{"compound": "monoclinic In3Al2As3Sb2", "space_group": "Cm, #8", "system": "neutral In_{i}, 30-atom cell, μi = μi(pure element)", "method": "DFT-PBE", "defect formation energy [eV]": 2.02}
{"compound": "CdCl2-type magnesium dichloride", "system": "neutral V_{Mg}, 36-atom supercell at +2% equibiaxial strain parallel to (0001), Cl-rich growth conditions", "method": "SevenNet-l3i5 (machine-learned potential)", "remark": "doubtful: it includes the strain energy of another functional's geometry", "defect formation energy [eV]": 1.38}
{"compound": "Hf2S3Te", "space_group": "P3m1", "system": "neutral Te vacancy, 24-atom cell, from the pure elements", "method": "PBE+D3(BJ)", "defect formation energy [eV]": 2.87}
{"compound": "α-germanium monotelluride", "space_group": "R3m, #160", "system": "neutral Te_{Ge}, 32-atom supercell at +1.6% equibiaxial strain parallel to (0001), Ge-rich growth conditions", "method": "DFT-PBE", "remark": "doubtful: it includes the strain energy of another functional's geometry", "defect formation energy [eV]": 0.92}
{"compound": "monoclinic Pb4SnS2Se3", "space_group": "C2/m, #12", "system": "neutral V_{Pb} (site 2 of 2), 30-atom cell, μi = μi(pure element)", "method": "PW91", "remark": "doubtful: it includes the strain energy of another functional's geometry", "defect formation energy [eV]": 2.20}
{"compound": "orthorhombic HfSn2GeO8", "space_group": "Cmm2, #35", "system": "neutral H_{i}, 24-atom cell, μi = μi(pure element)", "method": "DFT-PBE", "defect formation energy [eV]": 0.96}
{"compound": "In4PSb3", "space_group": "Pmm2", "system": "neutral Sb vacancy (site 2 of 2), 32-atom cell, from the pure elements", "method": "DFT-r2SCAN", "remark": "doubtful", "defect formation energy [eV]": 2.54}
{"compound": "orthorhombic Si4C3Ge", "space_group": "Amm2, #38", "system": "neutral V_{Si} (next to 3 C), 32-atom cell, μi = μi(pure element)", "method": "DFT-r2SCAN", "defect formation energy [eV]": -0.52}
{"compound": "rhombohedral Ru4Ge3Si", "space_group": "R3, #146", "system": "neutral V_{Ru} (next to 6 Ge, 6 Ru and 1 Si), 32-atom cell, μi = μi(pure element)", "method": "PET-OMAD-S (machine-learned potential)", "defect formation energy [eV]": 0.70}
{"compound": "tetragonal GeSi2", "space_group": "I-4m2, #119", "system": "neutral V_{Ge}, in the silicon-rich limit, using a cell of 30 atoms", "method": "DFT-PBEsol", "defect formation energy [eV]": 3.40}
{"compound": "Zn2SeTe", "space_group": "Pm", "system": "neutral Zn vacancy (site 1 of 6), 24-atom cell, from the pure elements", "method": "DFT (LDA)", "remark": "doubtful: it includes the strain energy of another functional's geometry", "defect formation energy [eV]": 2.53}
{"compound": "monoclinic Si5C4Ge", "space_group": "Cm, #8", "system": "neutral V_{C} (site 1 of 4), 30-atom cell, μi = μi(pure element)", "method": "DFT-PBE", "remark": "doubtful", "defect formation energy [eV]": 2.72}